Q: What does r2SCAN meta-GGA give for W2CoB2 (P4/mbm)?
A: The shear modulus is 171.3 GPa and the Young's modulus is 442 GPa.

Task: estimate the r2SCAN meta-GGA result for SnLu3B (Pm-3m).
Answer: shear modulus 66 GPa and Young's modulus 154 GPa